DFT results

According to PBEsol on r2SCAN+rVV10 geometries, an isolated slab with 6 metal-atom layers built from bulk ferroelectric Pca21 HfO2 in the (111) orientation (polar axis c, with 1 × (OH⁻ added on the positive face and H⁺ added on the negative face), doped with 1 La for Hf and 1 interstitial H per 45 Å² cell, dopants in the outermost cation layer at the polarization's positive face) (remark: the same calculation in r2SCAN+rVV10 missed its lab check; includes a lasting rearrangement of the host) has an E_seg(La) relative to mid-slab sites (negative if the segregated site is preferred) of -2.626 eV per La. At the r2SCAN+rVV10 level, a free-standing fluorite (Fm-3m) CeO2(111) slab with 6 cation layers (1×2 surface cell, unpassivated surfaces, 2 La_Ce and 1 V_O per 102 Å² supercell, dopants in the first (outermost) cation layer) (remark: this method missed its lab check) shows an E_seg(La) relative to mid-slab sites (negative if the segregated site is preferred) of -0.555 eV per La. At the one-shot HSE06 on r2SCAN+rVV10 orbitals and geometries level, a free-standing (-111) film of 6 cation layers cut from monoclinic (P21/c) Hf0.5Zr0.5O2 (Hf and Zr in alternate planes, 2×1 cell, bare, doped with 2 La for Hf and 1 O vacancy per 88 Å² cell, dopants in the outermost cation layer) (remark: the same calculation in r2SCAN+rVV10 missed its lab check) shows an E_seg(La) relative to mid-slab sites (negative if the segregated site is preferred) of -1.778 eV per La.